First-principles data

| Compound | Symmetry | Functional | Remark | Energy of mixing from Pd4Ga3Ge and Pd4Ga3Sn in the R3 structure [meV/atom] |
|---|---|---|---|---|
| Pd8Ga6SnGe | R3 | SG4 | doubtful: it includes the strain energy of another functional's geometry | 0.930 |